DFT results

SiCl4 adsorbed on α-cristobalite SiO2(101) with 4.9 Si-CH3 per nm², coverage 0.61 per nm², intact by ωB97M-V//r2SCAN+rVV10 (remark: not checked against measurements) => adsorption energy (negative if bound) -0.35 eV